Computed values

Task: estimate the r2SCAN+D3(BJ) result for a neutral Tl-site vacancy in I4KRb2Tl (space group No. 10) (32-atom cell).
Answer: net spin moment of the cell 1 μB and largest spin moment on one atom 0.095 μB

Q: What does HSE06 hybrid DFT give for P substituting for O (next to 2 Ge and 1 Si) in ordered Ge0.5Si0.5O2 (space group No. 65) (1 in 32)?
A: The substitution energy is 8.9 eV.

Task: estimate the r2SCAN meta-GGA result for Ge2IrMgSr (space group No. 119).
Answer: density of states within about 0.4 eV of the Fermi level 0.525 states/eV per atom

Task: estimate the PBEsol+DMFT result for Re substituting for Fe in Fe3Ge (space group Pm-3m) (8.33% Re).
Answer: largest lasting moment of a d shell in the paramagnet 1.728 μB and largest instantaneous moment of a d shell 2.275 μB